Relaxed structures from a DFT study of NbF5 adsorbed on Si-terminated NbSi2(10-12) precovered with 16.9 Nb per nm²

They can include metastable forms and reference structures, such as a clean host or a free molecule. Learned potentials proposed many of the starting structures, and made any amorphous part.

A slab (F5Nb54Si60), relaxed in rev-vdW-DF2 with the first 45 atoms held:
119
Lattice="14.3393 0 0 -4.658 10.7008 0 0 0 25" pbc="T T F"
Si 10.837 1.617 6
Si 6.56 2.243 6.037
Si -0.275 5.184 6
Si 9.787 5.81 6.037
Si 2.952 8.751 6
Si -1.325 9.377 6.037
Si 13.782 0.504 6.487
Si 2.67 4.071 6.487
Si 5.897 7.638 6.487
Nb 8.364 0.541 6.881
Si 4.105 1.081 6.863
Nb 11.592 4.108 6.881
Si 7.332 4.648 6.863
Nb 0.479 7.674 6.881
Si 10.559 8.215 6.863
Nb 0.284 2.986 7.313
Nb 3.511 6.553 7.313
Nb 6.738 10.12 7.313
Nb 1.702 0.082 7.744
Nb 4.929 3.648 7.744
Nb 8.156 7.215 7.744
Si 9.119 3.031 7.763
Si -1.993 6.598 7.763
Si 1.234 10.165 7.763
Si 12.238 1.901 8.138
Si 1.126 5.468 8.138
Si 4.353 9.035 8.138
Si 6.803 2.023 8.588
Si 2.526 2.649 8.626
Si 10.03 5.59 8.588
Si 5.753 6.216 8.626
Si -1.082 9.157 8.588
Si 8.981 9.783 8.626
Si 9.748 0.911 9.076
Si -1.364 4.478 9.076
Si 1.863 8.045 9.076
Nb 4.331 0.947 9.47
Si 0.071 1.487 9.451
Nb 7.558 4.514 9.47
Si 3.298 5.054 9.451
Nb 10.785 8.081 9.47
Si 6.525 8.621 9.451
Nb 10.589 3.393 9.901
Nb -0.523 6.96 9.901
Nb 2.704 10.526 9.901
Nb 12.007 0.475 10.357
Si 5.077 3.434 10.354
Nb 0.892 4.036 10.362
Si 8.306 6.993 10.358
Nb 4.126 7.604 10.364
Si -2.82 10.561 10.353
Si 8.209 2.302 10.696
Si 11.408 5.881 10.712
Si 0.323 9.433 10.679
Si 2.773 2.414 11.2
Si 12.839 3.012 11.199
Si 6.002 5.972 11.235
Si 1.741 6.573 11.188
Si 9.216 9.543 11.203
Si 4.968 10.152 11.197
Si 5.738 1.27 11.617
Si 8.964 4.827 11.637
Si -2.181 8.395 11.648
Si 10.332 1.933 12.042
Si -0.794 5.513 12.03
Si 2.445 9.072 12.034
Nb 0.28 1.344 12.118
Nb 3.523 4.902 12.122
Nb 6.757 8.475 12.114
Nb 3.39 0.183 12.409
Nb 6.632 3.717 12.428
Nb 9.786 7.302 12.491
Nb 8.016 0.838 12.814
Nb 11.237 4.42 12.824
Nb 0.109 7.988 12.783
Si 12.101 0.314 12.979
Si 0.991 3.861 12.97
Si 4.249 7.449 12.966
Si 3.802 2.698 13.502
Si 7.172 6.358 13.543
Si -4.193 9.833 13.476
Si 12.877 2.785 13.8
Si 1.773 6.417 13.774
Si 5.052 9.991 13.859
Nb 5.732 1.214 14.282
Nb 8.949 4.772 14.323
Nb -2.207 8.378 14.296
Nb 10.435 1.824 14.594
Nb -0.686 5.442 14.566
Nb 2.547 9.008 14.572
Si 7.743 2.657 14.714
Si 10.944 6.23 14.721
Si -0.136 9.783 14.655
Nb 2.227 0.718 14.754
Nb 5.502 4.37 14.796
Nb 2.42 4.296 15.061
Nb 5.682 7.832 15.071
Nb 13.464 0.668 15.182
Nb 8.871 8.076 15.171
Nb 0.411 2.894 15.511
Nb 3.648 6.461 15.502
Nb 11.596 4.013 15.939
Nb 0.481 7.64 15.94
Nb 6.784 9.967 15.86
Nb 8.255 0.474 15.992
Nb 3.999 2.014 16.212
Nb 7.152 5.537 16.418
Nb -1.925 6.76 16.718
Nb 9.242 3.208 16.767
Nb -1.636 9.558 16.799
Nb 1.15 10.362 16.804
Nb 6.383 2.621 16.957
Nb 9.636 6.073 17.021
F 14.077 0.51 17.283
Nb 9.225 9.166 17.53
F 7.264 9.673 17.891
F 6.47 4.417 18.121
F -3.168 9.468 18.238
F 9.186 7.416 18.625

A slab (F5Nb54Si60), relaxed in rev-vdW-DF2 with the first 45 atoms held:
119
Lattice="14.3393 0 0 -4.658 10.7008 0 0 0 25" pbc="T T F"
Si 10.837 1.617 6
Si 6.56 2.243 6.037
Si -0.275 5.184 6
Si 9.787 5.81 6.037
Si 2.952 8.751 6
Si -1.325 9.377 6.037
Si 13.782 0.504 6.487
Si 2.67 4.071 6.487
Si 5.897 7.638 6.487
Nb 8.364 0.541 6.881
Si 4.105 1.081 6.863
Nb 11.592 4.108 6.881
Si 7.332 4.648 6.863
Nb 0.479 7.674 6.881
Si 10.559 8.215 6.863
Nb 0.284 2.986 7.313
Nb 3.511 6.553 7.313
Nb 6.738 10.12 7.313
Nb 1.702 0.082 7.744
Nb 4.929 3.648 7.744
Nb 8.156 7.215 7.744
Si 9.119 3.031 7.763
Si -1.993 6.598 7.763
Si 1.234 10.165 7.763
Si 12.238 1.901 8.138
Si 1.126 5.468 8.138
Si 4.353 9.035 8.138
Si 6.803 2.023 8.588
Si 2.526 2.649 8.626
Si 10.03 5.59 8.588
Si 5.753 6.216 8.626
Si -1.082 9.157 8.588
Si 8.981 9.783 8.626
Si 9.748 0.911 9.076
Si -1.364 4.478 9.076
Si 1.863 8.045 9.076
Nb 4.331 0.947 9.47
Si 0.071 1.487 9.451
Nb 7.558 4.514 9.47
Si 3.298 5.054 9.451
Nb 10.785 8.081 9.47
Si 6.525 8.621 9.451
Nb 10.589 3.393 9.901
Nb -0.523 6.96 9.901
Nb 2.704 10.526 9.901
Si 5.077 3.429 10.345
Nb 0.897 4.045 10.34
Si -2.806 10.547 10.346
Nb 12.008 0.465 10.355
Si 8.301 6.999 10.352
Nb 4.123 7.616 10.367
Si 8.194 2.307 10.693
Si 11.418 5.87 10.71
Si 0.304 9.439 10.706
Si 2.773 2.427 11.213
Si 12.863 3.008 11.172
Si 6.008 6.005 11.221
Si 1.738 6.584 11.186
Si 9.226 9.523 11.213
Si 4.963 10.137 11.197
Si 8.964 4.825 11.629
Si 5.705 1.27 11.654
Si -2.188 8.382 11.692
Si 10.32 1.923 12.018
Si -0.789 5.491 12.027
Si 2.442 9.058 12.05
Nb 0.319 1.347 12.115
Nb 3.541 4.925 12.084
Nb 6.778 8.493 12.133
Nb 6.593 3.762 12.42
Nb 3.342 0.181 12.458
Nb 9.794 7.272 12.476
Nb 7.984 0.86 12.798
Nb 11.258 4.358 12.803
Nb 0.094 7.952 12.796
Si 12.162 0.322 12.946
Si 1.008 3.878 12.93
Si 4.225 7.427 13.005
Si -3.94 9.862 13.415
Si 3.782 2.752 13.527
Si 7.095 6.338 13.547
Si 12.997 2.8 13.793
Si 1.878 6.523 13.815
Si 4.966 9.97 13.787
Nb 5.662 1.284 14.317
Nb 8.98 4.784 14.286
Nb -2.186 8.336 14.439
Nb 10.405 1.833 14.561
Si 7.737 2.678 14.641
Nb -0.614 5.418 14.557
Nb 2.533 9.066 14.613
Si -0.102 9.756 14.598
Si 11.071 6.135 14.691
Nb 5.466 4.48 14.824
Nb 2.487 0.781 15.038
Nb 2.364 4.393 15.049
Nb 8.912 7.885 14.967
Nb 13.688 0.63 15.059
Nb 5.619 7.873 15.105
Nb 6.957 10.002 15.318
Nb 0.458 2.838 15.676
Nb 11.595 3.873 15.891
Nb 3.633 6.445 15.867
Nb 8.264 0.52 15.966
Nb 0.537 7.672 16.046
Nb 7.294 5.742 16.277
Nb 3.858 2.539 16.579
Nb 5.487 0.001 16.758
Nb 9.093 3.214 16.802
Nb -1.53 9.382 16.793
Nb 6.413 2.779 16.868
Nb 9.775 5.997 16.93
Nb -1.741 6.277 16.886
Nb 1.56 4.916 17.63
F 0.493 3.115 17.72
F 3.4 5.937 17.864
F 1.203 6.966 17.893
F 2.928 3.466 18.278
F -0.544 5.341 18.287

A slab (F5Nb54Si60), relaxed in rev-vdW-DF2 with the first 45 atoms held:
119
Lattice="14.3393 0 0 -4.658 10.7008 0 0 0 25" pbc="T T F"
Si 10.837 1.617 6
Si 6.56 2.243 6.037
Si -0.275 5.184 6
Si 9.787 5.81 6.037
Si 2.952 8.751 6
Si -1.325 9.377 6.037
Si 13.782 0.504 6.487
Si 2.67 4.071 6.487
Si 5.897 7.638 6.487
Nb 8.364 0.541 6.881
Si 4.105 1.081 6.863
Nb 11.592 4.108 6.881
Si 7.332 4.648 6.863
Nb 0.479 7.674 6.881
Si 10.559 8.215 6.863
Nb 0.284 2.986 7.313
Nb 3.511 6.553 7.313
Nb 6.738 10.12 7.313
Nb 1.702 0.082 7.744
Nb 4.929 3.648 7.744
Nb 8.156 7.215 7.744
Si 9.119 3.031 7.763
Si -1.993 6.598 7.763
Si 1.234 10.165 7.763
Si 12.238 1.901 8.138
Si 1.126 5.468 8.138
Si 4.353 9.035 8.138
Si 6.803 2.023 8.588
Si 2.526 2.649 8.626
Si 10.03 5.59 8.588
Si 5.753 6.216 8.626
Si -1.082 9.157 8.588
Si 8.981 9.783 8.626
Si 9.748 0.911 9.076
Si -1.364 4.478 9.076
Si 1.863 8.045 9.076
Nb 4.331 0.947 9.47
Si 0.071 1.487 9.451
Nb 7.558 4.514 9.47
Si 3.298 5.054 9.451
Nb 10.785 8.081 9.47
Si 6.525 8.621 9.451
Nb 10.589 3.393 9.901
Nb -0.523 6.96 9.901
Nb 2.704 10.526 9.901
Nb 12.01 0.473 10.348
Si 5.083 3.435 10.368
Nb 0.898 4.034 10.371
Si 8.291 6.987 10.356
Nb 4.126 7.604 10.351
Si -2.813 10.557 10.352
Si 8.186 2.319 10.691
Si 11.418 5.877 10.697
Si 0.307 9.431 10.691
Si 2.78 2.416 11.229
Si 12.851 3.011 11.184
Si 6.004 5.975 11.246
Si 1.747 6.567 11.195
Si 9.222 9.532 11.187
Si 4.977 10.126 11.172
Si 5.721 1.26 11.62
Si 8.936 4.815 11.645
Si -2.17 8.375 11.654
Si 10.316 1.943 12.017
Si -0.782 5.515 12.031
Si 2.444 9.06 12.003
Nb 0.297 1.342 12.113
Nb 6.768 8.459 12.138
Nb 3.544 4.896 12.151
Nb 3.359 0.168 12.44
Nb 6.587 3.727 12.501
Nb 9.779 7.293 12.476
Nb 8 0.836 12.765
Nb 11.217 4.421 12.799
Nb 0.125 7.995 12.815
Si 12.108 0.333 12.932
Si 4.23 7.432 12.949
Si 1.057 3.866 12.995
Si -4.145 9.793 13.44
Si 3.784 2.697 13.599
Si 7.059 6.278 13.586
Si 12.871 2.818 13.743
Si 5.036 10.007 13.749
Si 1.814 6.37 13.778
Nb 5.745 1.143 14.272
Nb 8.915 4.725 14.302
Nb -2.214 8.326 14.316
Nb 2.518 9.044 14.525
Nb 10.442 1.846 14.551
Nb -0.687 5.439 14.558
Si 7.756 2.565 14.707
Si 10.941 6.179 14.697
Nb 2.175 0.631 14.822
Si -0.194 9.787 14.755
Nb 13.495 0.681 15.042
Nb 5.681 7.94 15.035
Nb 8.795 7.913 15.006
Nb 5.478 4.202 15.093
Nb 2.431 4.314 15.214
Nb 0.388 2.837 15.425
Nb 3.673 6.583 15.571
Nb 6.846 10.063 15.595
Nb 11.598 3.965 15.923
Nb 0.511 7.591 15.905
Nb 8.421 0.374 15.967
Nb 4.075 1.58 16.441
Nb 7.103 5.782 16.479
Nb 9.145 3.258 16.742
Nb -1.906 6.658 16.744
Nb -1.642 9.348 16.837
Nb 1.285 10.168 16.843
Nb 9.652 6.063 16.922
Nb 6.507 2.298 17.023
F 2.324 4.409 17.363
F 3.707 6.387 17.63
Nb 4.399 4.406 17.694
F 3.551 2.545 18.212
F 6.018 5.676 18.249
F 5.839 3.255 18.736

A slab (F5Nb54Si60), relaxed in rev-vdW-DF2 with the first 45 atoms held:
119
Lattice="14.3393 0 0 -4.658 10.7008 0 0 0 25" pbc="T T F"
Si 10.837 1.617 6
Si 6.56 2.243 6.037
Si -0.275 5.184 6
Si 9.787 5.81 6.037
Si 2.952 8.751 6
Si -1.325 9.377 6.037
Si 13.782 0.504 6.487
Si 2.67 4.071 6.487
Si 5.897 7.638 6.487
Nb 8.364 0.541 6.881
Si 4.105 1.081 6.863
Nb 11.592 4.108 6.881
Si 7.332 4.648 6.863
Nb 0.479 7.674 6.881
Si 10.559 8.215 6.863
Nb 0.284 2.986 7.313
Nb 3.511 6.553 7.313
Nb 6.738 10.12 7.313
Nb 1.702 0.082 7.744
Nb 4.929 3.648 7.744
Nb 8.156 7.215 7.744
Si 9.119 3.031 7.763
Si -1.993 6.598 7.763
Si 1.234 10.165 7.763
Si 12.238 1.901 8.138
Si 1.126 5.468 8.138
Si 4.353 9.035 8.138
Si 6.803 2.023 8.588
Si 2.526 2.649 8.626
Si 10.03 5.59 8.588
Si 5.753 6.216 8.626
Si -1.082 9.157 8.588
Si 8.981 9.783 8.626
Si 9.748 0.911 9.076
Si -1.364 4.478 9.076
Si 1.863 8.045 9.076
Nb 4.331 0.947 9.47
Si 0.071 1.487 9.451
Nb 7.558 4.514 9.47
Si 3.298 5.054 9.451
Nb 10.785 8.081 9.47
Si 6.525 8.621 9.451
Nb 10.589 3.393 9.901
Nb -0.523 6.96 9.901
Nb 2.704 10.526 9.901
Nb 11.996 0.462 10.291
Nb 0.902 4.029 10.337
Si 5.076 3.423 10.374
Si 8.309 6.997 10.362
Nb 4.133 7.612 10.369
Si -2.778 10.559 10.38
Si 8.156 2.297 10.705
Si 11.416 5.871 10.719
Si 0.29 9.451 10.739
Si 2.771 2.407 11.226
Si 12.842 3.024 11.162
Si 6.033 6.013 11.246
Si 1.778 6.539 11.176
Si 9.238 9.544 11.194
Si 4.977 10.135 11.198
Si 8.962 4.84 11.636
Si 5.692 1.235 11.682
Si -2.196 8.397 11.683
Si 10.287 1.919 11.92
Nb 0.272 1.328 12.013
Si -0.78 5.415 11.999
Si 2.452 9.044 12.047
Nb 3.602 4.949 12.175
Nb 6.834 8.495 12.162
Nb 6.61 3.739 12.459
Nb 9.802 7.301 12.469
Nb 3.262 0.183 12.634
Nb 0.101 7.842 12.741
Si 12.055 0.453 12.809
Nb 8.017 0.808 12.826
Nb 11.248 4.336 12.811
Si 1.026 3.766 12.95
Si 4.419 7.542 12.988
Si -4.231 9.821 13.538
Si 3.672 2.724 13.566
Si 6.782 6.295 13.721
Si 1.844 6.418 13.818
Si 13.118 2.756 13.914
Si 5.242 10.158 13.966
Nb 5.642 1.239 14.348
Nb 8.9 4.841 14.301
Nb -2.145 8.449 14.349
Nb 10.355 2.01 14.422
Si 0.162 9.63 14.432
Nb 1.42 1.498 14.64
Nb -0.593 5.404 14.562
Nb 2.66 8.93 14.598
Si 7.734 2.633 14.682
Si 11.012 6.25 14.695
Nb 5.428 4.159 14.895
Nb 8.689 7.841 14.912
Nb 13.035 0.441 15.092
Nb 2.179 4.288 15.161
Nb 3.974 6.444 15.231
Nb 5.957 8.237 15.321
Nb 11.577 3.929 15.83
Nb 0.469 7.602 15.925
Nb 8.356 0.452 16.004
Nb -1.514 10.353 16.147
Nb 3.737 2.212 16.25
Nb 7.257 5.617 16.346
Nb -0.08 2.963 16.392
Nb 11.006 0.516 16.617
Nb 1.057 10.452 16.747
Nb -1.784 6.388 16.849
Nb 9.034 3.147 16.915
Nb 6.346 2.493 16.963
Nb 9.766 5.892 17.035
F 11.68 1.502 18.357
F -0.583 2.994 18.423
Nb 11.774 3.689 18.395
F -1.384 5.427 18.682
F 9.84 3.024 18.826
F 10.493 5.379 18.945

A slab (F5Nb54Si60), relaxed in rev-vdW-DF2 with the first 45 atoms held:
119
Lattice="14.3393 0 0 -4.658 10.7008 0 0 0 25" pbc="T T F"
Si 10.837 1.617 6
Si 6.56 2.243 6.037
Si -0.275 5.184 6
Si 9.787 5.81 6.037
Si 2.952 8.751 6
Si -1.325 9.377 6.037
Si 13.782 0.504 6.487
Si 2.67 4.071 6.487
Si 5.897 7.638 6.487
Nb 8.364 0.541 6.881
Si 4.105 1.081 6.863
Nb 11.592 4.108 6.881
Si 7.332 4.648 6.863
Nb 0.479 7.674 6.881
Si 10.559 8.215 6.863
Nb 0.284 2.986 7.313
Nb 3.511 6.553 7.313
Nb 6.738 10.12 7.313
Nb 1.702 0.082 7.744
Nb 4.929 3.648 7.744
Nb 8.156 7.215 7.744
Si 9.119 3.031 7.763
Si -1.993 6.598 7.763
Si 1.234 10.165 7.763
Si 12.238 1.901 8.138
Si 1.126 5.468 8.138
Si 4.353 9.035 8.138
Si 6.803 2.023 8.588
Si 2.526 2.649 8.626
Si 10.03 5.59 8.588
Si 5.753 6.216 8.626
Si -1.082 9.157 8.588
Si 8.981 9.783 8.626
Si 9.748 0.911 9.076
Si -1.364 4.478 9.076
Si 1.863 8.045 9.076
Nb 4.331 0.947 9.47
Si 0.071 1.487 9.451
Nb 7.558 4.514 9.47
Si 3.298 5.054 9.451
Nb 10.785 8.081 9.47
Si 6.525 8.621 9.451
Nb 10.589 3.393 9.901
Nb -0.523 6.96 9.901
Nb 2.704 10.526 9.901
Nb 0.893 4.04 10.344
Si 8.3 6.997 10.349
Si -2.815 10.556 10.347
Nb 12.007 0.472 10.357
Si 5.071 3.433 10.37
Nb 4.123 7.612 10.362
Si 8.2 2.302 10.687
Si 11.424 5.871 10.699
Si 0.307 9.444 10.685
Si 2.772 2.431 11.235
Si 12.855 2.998 11.19
Si 6.001 5.984 11.216
Si 1.749 6.559 11.17
Si 9.222 9.531 11.203
Si 4.964 10.153 11.202
Si 5.705 1.274 11.646
Si 8.975 4.831 11.614
Si -2.183 8.378 11.648
Si 2.433 9.082 12.035
Nb 0.317 1.341 12.133
Si 10.311 1.947 12.051
Nb 3.535 4.911 12.139
Si -0.783 5.5 12.051
Nb 6.764 8.48 12.127
Nb 6.641 3.748 12.415
Nb 3.346 0.167 12.461
Nb 9.786 7.281 12.473
Nb 0.102 7.957 12.746
Nb 7.982 0.866 12.807
Nb 11.25 4.401 12.803
Si 12.098 0.337 12.949
Si 1.03 3.913 12.94
Si 4.245 7.455 12.964
Si -3.992 9.809 13.415
Si 7.15 6.33 13.51
Si 3.583 2.709 13.652
Si 12.865 2.798 13.847
Si 1.787 6.465 13.752
Si 5.016 10.027 13.815
Nb 5.599 1.264 14.298
Nb 8.958 4.735 14.269
Nb -2.165 8.27 14.315
Nb 10.413 1.859 14.611
Nb -0.679 5.375 14.62
Nb 2.548 9.049 14.572
Si -0.074 9.67 14.606
Si 7.673 2.658 14.675
Nb 5.399 4.386 14.749
Si 10.986 6.129 14.719
Nb 2.474 0.546 15.014
Nb 13.586 0.561 14.996
Nb 5.728 7.898 15.03
Nb 8.918 7.921 15.007
Nb 2.329 4.492 15.161
Nb 0.574 2.695 15.328
Nb 3.67 6.616 15.501
Nb 6.896 10.043 15.562
Nb 8.233 0.505 15.98
Nb 0.546 7.553 16.039
Nb 11.671 3.981 16.095
Nb 7.203 5.645 16.225
Nb 3.886 2.413 16.435
Nb 0.955 10.579 16.725
Nb 9.059 3.226 16.786
Nb -1.551 9.344 16.79
Nb 6.345 2.684 16.905
Nb 9.606 5.997 16.944
Nb -1.972 6.659 16.866
F 2.521 4.224 17.341
F 0.688 2.615 17.448
Nb 0.296 4.63 17.448
F 1.325 6.482 17.708
F -1.55 3.587 17.827
F -0.987 5.919 18.53

A slab (Nb53Si60), relaxed in rev-vdW-DF2 with the first 45 atoms held:
113
Lattice="14.3393 0 0 -4.658 10.7008 0 0 0 25" pbc="T T F"
Si 10.837 1.617 6
Si 6.56 2.243 6.037
Si -0.275 5.184 6
Si 9.787 5.81 6.037
Si 2.952 8.751 6
Si -1.325 9.377 6.037
Si 13.782 0.504 6.487
Si 2.67 4.071 6.487
Si 5.897 7.638 6.487
Nb 8.364 0.541 6.881
Si 4.105 1.081 6.863
Nb 11.592 4.108 6.881
Si 7.332 4.648 6.863
Nb 0.479 7.674 6.881
Si 10.559 8.215 6.863
Nb 0.284 2.986 7.313
Nb 3.511 6.553 7.313
Nb 6.738 10.12 7.313
Nb 1.702 0.082 7.744
Nb 4.929 3.648 7.744
Nb 8.156 7.215 7.744
Si 9.119 3.031 7.763
Si -1.993 6.598 7.763
Si 1.234 10.165 7.763
Si 12.238 1.901 8.138
Si 1.126 5.468 8.138
Si 4.353 9.035 8.138
Si 6.803 2.023 8.588
Si 2.526 2.649 8.626
Si 10.03 5.59 8.588
Si 5.753 6.216 8.626
Si -1.082 9.157 8.588
Si 8.981 9.783 8.626
Si 9.748 0.911 9.076
Si -1.364 4.478 9.076
Si 1.863 8.045 9.076
Nb 4.331 0.947 9.47
Si 0.071 1.487 9.451
Nb 7.558 4.514 9.47
Si 3.298 5.054 9.451
Nb 10.785 8.081 9.47
Si 6.525 8.621 9.451
Nb 10.589 3.393 9.901
Nb -0.523 6.96 9.901
Nb 2.704 10.526 9.901
Nb 11.993 0.47 10.285
Nb 0.902 4.028 10.336
Si 5.077 3.425 10.377
Si 8.305 6.996 10.365
Nb 4.135 7.615 10.37
Si -2.78 10.561 10.378
Si 8.157 2.297 10.704
Si 11.42 5.86 10.72
Si 0.288 9.453 10.736
Si 2.773 2.408 11.228
Si 12.843 3.028 11.155
Si 6.036 6.018 11.249
Si 1.778 6.536 11.176
Si 9.234 9.54 11.185
Si 4.98 10.144 11.197
Si 8.978 4.831 11.631
Si 5.695 1.237 11.68
Si -2.187 8.405 11.673
Nb 0.265 1.329 12.005
Si 10.272 1.955 11.967
Si -0.776 5.414 12.012
Si 2.444 9.044 12.042
Nb 3.604 4.948 12.174
Nb 6.835 8.512 12.177
Nb 6.615 3.741 12.468
Nb 9.818 7.289 12.457
Nb 3.267 0.182 12.616
Nb 0.104 7.842 12.729
Si 12.076 0.5 12.775
Nb 8.012 0.812 12.827
Nb 11.269 4.335 12.836
Si 1.029 3.776 12.946
Si 4.407 7.536 12.982
Si -4.25 9.815 13.516
Si 3.661 2.724 13.565
Si 6.775 6.283 13.717
Si 1.816 6.403 13.816
Si 5.253 10.179 13.93
Si 13.09 2.708 14.002
Nb 8.883 4.818 14.276
Nb -2.175 8.446 14.341
Nb 5.627 1.231 14.353
Si 0.143 9.631 14.406
Nb 10.418 2.043 14.505
Nb 1.335 1.514 14.639
Nb -0.658 5.379 14.583
Si 10.99 6.227 14.65
Nb 2.647 8.913 14.589
Si 7.73 2.614 14.678
Nb 5.42 4.157 14.931
Nb 8.704 7.819 14.9
Nb 12.934 0.266 15.076
Nb 2.192 4.303 15.162
Nb 3.957 6.431 15.231
Nb 5.92 8.242 15.281
Nb 0.448 7.609 15.895
Nb 8.328 0.403 15.969
Nb 11.551 4.036 15.967
Nb 3.734 2.171 16.218
Nb -1.514 10.291 16.168
Nb 0.017 2.923 16.277
Nb 7.204 5.673 16.362
Nb 10.858 0.23 16.496
Nb -1.884 6.701 16.7
Nb 1.037 10.396 16.749
Nb 9.057 3.224 16.794
Nb 6.364 2.452 16.947
Nb 9.645 6.008 16.925
